DFT results

With r2SCAN meta-GGA, we obtain for the recoil ejection of TiCl4 from the surface of TiN(100) with 3 Cl substituted for each N at 2.8 per nm², from the bare surface (kick along the outward normal to the group TiCl4 as a whole with ligands that it shared with its neighbours, which has 1 Ti-N and 4 Cl-Ti bonds to the surface and whose Ti lies 0.48 Å below the highest atom, 0.71 nm² cell at 0 K) a pre-recoil average Bader net charge of the titanium atoms bonded to it of 1.76 e.